Calculations on the (100) surface of CaYSe2F (P4/nmm) (4.0 Å film) with BEEF-vdW (remark: doubtful: it includes the strain energy of another functional's geometry) yield a surface energy per unit area of 0.48 J m-2.
Calculations on the (100) surface of CaCo2P2 (P4/nmm) (15.4 Å film) with DFT-LDA (remark: doubtful: it includes the strain energy of another functional's geometry) yield a surface energy per unit area of 1.59 J m-2.
Calculations on the (010) face of Ba1 C1 F1 (C2/m) (10.8 Å film) with PET-MAD-S 1.6 (machine-learned potential) yield a surface energy per unit area of 0.58 J m-2.
Calculations on the (10-11) face of triiron aluminide (P63/mmc) (9.0 Å film) with DFT (PBEsol) yield a surface energy per unit area of 2.68 J m-2.
With HSE03, we obtain for the (101) surface of CaCu4Zn4 (I4/m) (15.1 Å film) (remark: doubtful: it includes the strain energy of another functional's geometry) a surface energy per unit area of 1.07 J m-2.
With r2SCAN meta-GGA, we obtain for the (001) face of Na4 O5 U1 (I4/m) (9.2 Å film) a surface energy per unit area of 0.60 J m-2.
With PET-MAD-S 1.6+D3(BJ) (machine-learned potential), we obtain for the (11-20) face of Cs3 K2 Rb1 Sb2 (P3m1) (15.4 Å film) a surface energy per unit area of 0.33 J m-2.
With DFT-LDA, we obtain for the (11-20) face of C1 Ge2 Si3 (P3m1) (3.6 Å film) (remark: doubtful: it includes the strain energy of another functional's geometry) a surface energy per unit area of 0.67 J m-2.
With PET-MAD-S 1.6 (machine-learned potential), we obtain for the (110) surface of Sr2Ir (Fm-3m) (10.1 Å film) a surface energy per unit area of 0.65 J m-2.
Calculations on the (110) face of Ba1 Cs1 H6 Ir1 (F-43m) (5.8 Å film) with r2SCAN meta-GGA yield a surface energy per unit area of 0.20 J m-2.
With DFT (PBEsol), we obtain for the (100) face of Au1 In2 Ni2 (P4/mbm) (13.7 Å film) a surface energy per unit area of 1.56 J m-2.
Calculations on the (110) face of La5 Sn1 Te4 (I4/m) (14.4 Å film) with HSE03 (remark: doubtful: it includes the strain energy of another functional's geometry) yield a surface energy per unit area of 0.57 J m-2.
With HSE06 hybrid DFT, we obtain for the (101) surface of Cr2CoB2 (P4/mbm) (9.1 Å film) (remark: doubtful: it includes the strain energy of another functional's geometry) a surface energy per unit area of 3.19 J m-2.
With HSE06 hybrid DFT, we obtain for the (100) face of C1 F1 La1 N2 (Cmcm) (7.7 Å film) a surface energy per unit area of 0.60 J m-2.
With r2SCAN+rVV10, we obtain for the (11-20) face of Ge2 La1 Ni2 Zr1 (P-3m1) (8.3 Å film) a surface energy per unit area of 1.87 J m-2.
With SevenNet-0 (machine-learned potential), we obtain for the (110) face of Al3 Ni4 Zn1 (P4/mmm) (4.0 Å film) a surface energy per unit area of 1.44 J m-2.